According to r²SCAN, SbBS3 [P213] has a ΔHf of -0.42 eV per atom. According to r²SCAN, Ca2SiB7 [Pmc21, #26] has a ΔHf of -0.47 eV per atom. At the HSE06 level, Sr2HfZrO6 [P21/c] shows a ΔHf of -3.44 eV per atom. At the r²SCAN level, CaY2C [P-3m1, #164] shows a ΔHf of -0.29 eV per atom. At the r²SCAN level, HfPtGe [P-62m, #189] shows a ΔHf of -0.91 eV per atom. At the r2SCAN+rVV10 level, CaLa4Te7 [P-3m1, #164] shows a ΔHf of -1.76 eV per atom. According to rev-vdW-DF2, Tl3Zr2Br9 [P63/m] has a ΔHf of -1.17 eV per atom. According to r2SCAN+rVV10, Li2IBr [R-3m, #166] has a ΔHf of -1.54 eV per atom. According to r2SCAN+U, AlVBO4 [Cmcm, #63] has a ΔHf of -2.71 eV per atom. At the r2SCAN+U level, Bi2Mn3O9 [P2/m, #10] shows a ΔHf of -1.60 eV per atom. According to r2SCAN+U, VBrF [I41md, #109] has a ΔHf of -1.94 eV per atom. At the PBE level, MnNiP [F-43m] shows a ΔHf of -0.29 eV per atom. According to r2SCAN+D4, PCl4 [P-421m, #113] has a ΔHf of -0.79 eV per atom. At the r2SCAN+U level, Ra3Fe2O7 [Ccce, #68] shows a ΔHf of -2.20 eV per atom. According to PBE, VFeSb [P-3m1, #164] (spin-unpolarized) has a ΔHf of 0.09 eV per atom. At the PBE level, Na2TiCl4 [Pbam] shows a ΔHf of -1.64 eV per atom. According to r2SCAN+rVV10, aragonite-type AmBO3 has a ΔHf of -3.07 eV per atom. According to r²SCAN, V2FeB6 [R-3m] has a ΔHf of -0.55 eV per atom. According to r²SCAN, Nd2SnO2 [I4/mmm, #139] has a ΔHf of -2.67 eV per atom. At the r2SCAN+U level, Ba2PrMoO6 [C2/m, #12] shows a ΔHf of -2.96 eV per atom. At the r²SCAN level, CaIr2P2 [P3121] shows a ΔHf of -1.03 eV per atom. At the r²SCAN level, Na2MgPb [P63/mmc] shows a ΔHf of -0.25 eV per atom. According to r²SCAN, Ca2(BF4)3Cl [C2221] has a ΔHf of -3.34 eV per atom. At the r²SCAN level, BaRh2SnSb [I4mm, #107] shows a ΔHf of -0.72 eV per atom. According to r²SCAN, EuBrF [Pnma, #62] has a ΔHf of -3.23 eV per atom. At the r2SCAN+rVV10 level, Cs4AgCl5 [Amm2, #38] shows a ΔHf of -1.99 eV per atom. According to HSEsol, CsLuSiS4 [P21, #4] has a ΔHf of -1.59 eV per atom. According to r2SCAN+rVV10, Ag3TaTe4 [P-43m] has a ΔHf of -0.21 eV per atom. According to PBE, Cs4Fe4O7Cl2 [P-3] has a ΔHf of -1.54 eV per atom. According to HSEsol, Sr3AsS2 [P-62m, #189] has a ΔHf of -1.86 eV per atom. At the r²SCAN level, Bi2Mg2Ti2O9 [Pbam, #55] shows a ΔHf of -2.58 eV per atom. According to r2SCAN+rVV10, NiS3 [Im-3, #204] has a ΔHf of -0.19 eV per atom.